compound & case & method & remark & standard Gibbs energy change at 25 °C [kJ/mol] \\
\hline
aqueous conversion of [MoO2(HPO4)(OH)(H2O)2]⁻ (distorted octahedral, singlet, ligand bound by 1 phosphoryl O, protonated at phosphoryl O) to [MoO2(HPO4)(OH)(H2O)]⁻ (octahedral, singlet, ligand bound by 2 phosphoryl O, protonated at phosphoryl O) & balanced by liquid water; ligand, in any protonation state: phosphate & PBE0-D3(BJ)/SMD//B3LYP-D4 with no outer waters & not checked against measurements & -4.5 \\
aqueous conversion of [Cu(C4H13N3)(H2O)2]²⁺ (square pyramidal, doublet, ligand bound by 3 amine N) to [Cu(C4H13N3)(H2O)3]²⁺ (octahedral, doublet, ligand bound by 3 amine N) & balanced by liquid water; ligand, in any protonation state: diethylenetriamine & PBE0-D3(BJ)/SMD//B3LYP-D4 with no outer waters & not checked against measurements & 7.2 \\
aqueous conversion of [Co(C2H5O7P2)(H2O)4]⁻ (octahedral, quartet, ligand bound by 2 phosphoryl O, protonated at alcohol O and phosphoryl O) to [Co(C2H5O7P2)(H2O)3]⁻ (octahedral, quartet, ligand bound by 3 phosphoryl O, protonated at alcohol O and phosphoryl O) & balanced by liquid water; ligand, in any protonation state: 1-hydroxyethane-1,1-diphosphonate & ωB97M-V/SMD//B3LYP-D4 with no outer waters & not checked against measurements & 5.7 \\
aqueous conversion of [Si(C2O4)2(H2O)2] (octahedral, singlet, ligand bound by 4 carboxyl O) to [Si(C2HO4)(C2O4)(OH)(H2O)2] (octahedral, singlet, ligand bound by 3 carboxyl O, protonated at carboxyl O) & balanced by liquid water; ligand, in any protonation state: oxalate & LC-ωPBE-D3(BJ)/SMD//B3LYP-D4 with no outer waters & not checked against measurements & 26.2 \\
aqueous conversion of [La(C4H4O6)(H2O)7]⁺ (capped square antiprismatic, singlet, ligand bound by 2 carboxyl O, protonated at alcohol O ×2) to [La(C4H4O6)(H2O)6]⁺ (square antiprismatic, singlet, ligand bound by 2 carboxyl O, protonated at alcohol O ×2) & balanced by liquid water; ligand, in any protonation state: L-tartrate & ωB97M-V/SMD//B3LYP-D4 with 12 explicit outer waters and a learned potential's vibrations & not checked against measurements; unsure by about 10 kJ/mol & 10.0 \\
aqueous conversion of [MnF2(H2O)4] (octahedral, sextet) to [MnF2(H2O)3] (trigonal bipyramidal, sextet) & balancing H2O in the liquid state & LC-ωPBE-D3(BJ)/SMD//B3LYP-D4 with no outer waters & not checked against measurements & -6.9 \\
aqueous conversion of [Si(C2H3O2)(OH)4]⁻ (trigonal bipyramidal, singlet, ligand bound by 1 carboxyl O) to [SiO(C2H3O2)(OH)2]⁻ (tetrahedral, singlet, ligand bound by 1 carboxyl O) & balanced by liquid water; ligand, in any protonation state: acetate & PBE0-D3(BJ)/SMD//B3LYP-D4 with no outer waters & not checked against measurements & 13.6 \\
the aqueous conversion of [Ni(C3H5O3)(H2O)4]⁺ (octahedral, triplet, ligand bound by 1 alcohol OH and 1 carboxyl O, protonated at coordinated alcohol O) to [Ni(C3H5O3)(H2O)5]⁺ (octahedral, triplet, ligand bound by 1 carboxyl O, protonated at alcohol O) & balanced by liquid water; ligand, in any protonation state: L-lactate & PBE0-D3(BJ)/SMD//B3LYP-D4 with no outer waters & not checked against measurements & 8.2 \\